Simulation summary

Hg3Te2Se (space group C2, no. 5) was studied in HSE06 hybrid DFT, where its computed direct gap E_g^dir equals 1.15 eV.
Cu3La2Si (space group P6/mmm, no. 191) was studied in r2SCAN meta-GGA, where its magnetic moment per atom equals 0.00 μB per atom.
TiCa2NaO4 (space group C2/c, no. 15) was studied in r2SCAN meta-GGA, where its highest magnetic moment on any atom equals 0.65 μB, its magnetization equals 0.00 T and its min(E_non-FM) − E_FM equals -14 meV per magnetic atom.
Within r2SCAN meta-GGA, FeCs2GeSe4 (space group C2, no. 5) is found to have a crystal density of 4.22 g/cc and a cohesive energy E_c of 3.41 eV/atom.
Within r2SCAN+rVV10, AlCsAs2S5 (space group C2221, no. 20) is found to have a computed band gap of 2.52 eV.
Within r2SCAN meta-GGA, Na6MgSeS3 (space group P63mc) is found to have a crystal density of 2.24 g/cc, an energy above the convex hull of competing phases of 8 meV/atom and a cohesive energy E_c of 3.12 eV/atom.
Within DFT (PBE), FeCrScB6 (space group Pmma, no. 51) is found to have an E_f of -0.58 eV/atom.
PoO2 (space group P-3m1, no. 164) was studied in HSE06 hybrid DFT, where its computed band gap equals 1.25 eV.
Within r2SCAN meta-GGA, TiThBa2O6 (space group Fm-3m, no. 225) is found to have a magnetic moment per atom of 0.00 μB per atom.
Within r2SCAN meta-GGA, CaRbN (space group P4/nmm, no. 129) is found to have an E_f of -0.32 eV/atom.
Cu2ZnSiS4 (space group Pmn21) was studied in PBE0, where its electronic band gap at the PBE0 level equals 3.41 eV. When it is measured, the optical gap is 3.25 eV (orthorhombic wurtz-stannite, optical band edge).
scheelite-type ZrGeO4 was studied in evGW0, where its computed band gap equals 6.62 eV.